According to DFT-HSE06, Pt substituting for Ru (next to 4 Al and 4 Ti) in Ti3Ru4Al in Pmmm (1 in 16) has a substitutional energy of -1.05 eV.
According to DFT-PBEsol, Pd(Si) in chalcopyrite MgSiAs2 (1 of 16 replaced) (remark: doubtful: the moment doesn't fit the electron count, so bands are partly filled on this k-mesh) has a net spin magnetisation per cell of 1.5 μB and a maximum spin magnetic moment on a single atom of 0.274 μB.
According to DFT-PBEsol, Sb(Co) in Co2HfSi2 in I4/mmm (1 of 10 replaced) has a density of states within about 0.4 eV of the Fermi energy of 0.566 states/eV per atom.
According to DFT-HSE06, a neutral S-on-Se antisite (site 1 of 3) in Sc4SSe5 in C2/m (30-atom cell, from the pure elements) (remark: doubtful: it includes the strain energy of another functional's geometry) has a formation energy E_f of -0.28 eV.